1. a-Al2O3–HfO2–Sc2O3 (38.8 mol% Al2O3, 45 mol% HfO2, 16.3 mol% Sc2O3): r2SCAN+rVV10 (remark: a learned potential made the glass) electronic dielectric constant 3.59, static dielectric constant 14.5
2. a-Hf0.71Al0.29O1.59N0.18: r2SCAN+rVV10 (remark: a learned potential made the glass) electronic dielectric constant 4.37, static dielectric constant 17.9
3. a-ZnO–SiO2–Ga2O3 (59.5 mol% ZnO, 32.4 mol% SiO2, 8.1 mol% Ga2O3): r2SCAN+rVV10 (remark: a learned potential made the glass) electronic dielectric constant 3.16, static dielectric constant 9.44
4. amorphous B67Ca33 oxide: r2SCAN+rVV10 (remark: a learned potential made the glass) electronic dielectric constant 2.64, static dielectric constant 7.81